Computed values

Compound	Symmetry	Method	Smallest vertical gap relative to the band gap E_g, both from DD-r2SCANH [eV]
tetragonal GaSnSbO₆	P4₂nm	DD-r2SCANH with spin-orbit coupling	0.00
CsPdH3	Immm	DD-r2SCANH with spin-orbit coupling	0.14
monoclinic Al₃SiP₂ON₇	Pm	DD-r2SCANH	0.00
monoclinic LiGaTiGeO₆	Cm	DD-r2SCANH with spin-orbit coupling	0.00
orthorhombic CaYB₃O₇	Cmm2	DD-r2SCANH with spin-orbit coupling	0.05
monoclinic GeVO₄F	P2₁/m	DD-r2SCANH with spin-orbit coupling	0.12
orthorhombic silver metavanadate	Fmmm	DD-r2SCANH with spin-orbit coupling	0.00
tetragonal Pb₂TiO₄	P4₂/mbc	DD-r2SCANH with spin-orbit coupling	0.11
triclinic Tl₂SiS₄	P-1	DD-r2SCANH with spin-orbit coupling	0.15
rhombohedral Mg₃Zn(O₂)₄	R-3	DD-r2SCANH with spin-orbit coupling	0.09
rhombohedral lithium niobite	R3m	DD-r2SCANH with spin-orbit coupling	0.00
YGeAsO6	P-31c	DD-r2SCANH with spin-orbit coupling	0.14
monoclinic Ca₂CrRe₂O₁₂	P2₁	DD-r2SCANH with spin-orbit coupling	0.02
tetragonal copper aluminum ditelluride	P-4m2	DD-r2SCANH with spin-orbit coupling	0.02
monoclinic Ca₂Mg(CO₃)₃	C2	DD-r2SCANH	0.06
orthorhombic Cs₂YReN₄	Pmn2₁	DD-r2SCANH with spin-orbit coupling	0.02
tetragonal HZO	I-4m2	DD-r2SCANH with spin-orbit coupling	0.23
tetragonal LiAg₂SbS₄	I-42m	DD-r2SCANH with spin-orbit coupling	0.00
BaSn2F6·H2O	P-1	DD-r2SCANH with spin-orbit coupling	0.00
tetragonal Hg₂SnSiP₄	I-4	DD-r2SCANH with spin-orbit coupling	0.00
cubic Cs₂MnAl(CN)₆	Fm-3m	DD-r2SCANH with spin-orbit coupling	0.26
zincblende beryllium telluride	-	DD-r2SCANH with spin-orbit coupling	1.74
YAl3O6	C2/c	DD-r2SCANH with spin-orbit coupling	0.29
LiGaAlAsTe2	Cmc21	DD-r2SCANH with spin-orbit coupling	0.00
orthorhombic CdIn₂GeN₄	Pmn2₁	DD-r2SCANH with spin-orbit coupling	0.00
orthorhombic hafnium carbodiimide	Fddd	DD-r2SCANH with spin-orbit coupling	0.24
orthorhombic InSi₂P	Pmm2	DD-r2SCANH with spin-orbit coupling	0.00
rhombohedral HgIn₄P₄S	R3m	DD-r2SCANH with spin-orbit coupling	0.00
orthorhombic Ca₄Ti₃O₁₀	Pbca	DD-r2SCANH	0.02
monoclinic Tl₂GeS₄	P2₁/c	DD-r2SCANH with spin-orbit coupling	0.00
triclinic Cs₅TlSc₂(BO₃)₄	P1	DD-r2SCANH with spin-orbit coupling	0.06
monoclinic AgCuHgZnI₆	C2	DD-r2SCANH with spin-orbit coupling	0.00